{"compound": "ordered In2S0.5Se0.5Te2", "space_group": "#8", "system": "lattice fixed to that of Sb4SSeTe4", "method": "rVV10", "N(E) within ~0.2 eV of EF [states/eV per atom]": 0.197}
{"compound": "Cr3C2", "space_group": "#63", "system": "-1.2% uniaxial strain parallel to [010]", "method": "PBEsol", "N(E) within ~0.2 eV of EF [states/eV per atom]": 0.734, "ΔE vs. the undeformed cell [meV atom⁻¹]": 1.691, "uniaxial stress σ (positive in tension) [GPa]": -4.946}